clean Rh(111), band of the antisymmetric Rh-O stretch of O bonded to three Rh (4 modes per cell) at the reacting site after the step O2 → O* + O* (O2 dissociates at its O-O bond), 1.0 nm² cell by PBEsol (remark: such values missed their lab check in r2SCAN+rVV10; the product may have lower forms) => intensity-weighted harmonic frequency ΣI_iω_i/ΣI_i 386 cm-1